Calculated properties

Compound  Case  Method  Remark  Potential energy gained by the system at time 14.8 fs [eV]  Potential energy gained by the system at time 31.3 fs [eV]  Potential energy gained by the system at time 53.8 fs [eV]  Potential energy gained by the system at time 89.8 fs [eV]  Potential energy gained by the system at time 151.3 fs [eV]  Potential energy gained by the system at time 238.3 fs [eV]
non-crystalline HfO₂ bearing 6.7 OH nm⁻², then with Cl in place of OH at 1.7 nm⁻²  recoil ejection of Hf from the surface, outward normal kick of 12.68 eV, Hf site with 6 Hf-O and 1 Hf-Cl bonds to the surface, 3.57 Å down from the uppermost atom, 1.19 nm² surface cell at 0 K, one trajectory  r2SCAN molecular dynamics  may be off, as the trajectory didn't conserve energy well; a learned potential made the glass  2.19  5.16  7.51  9.73  10.16  9.18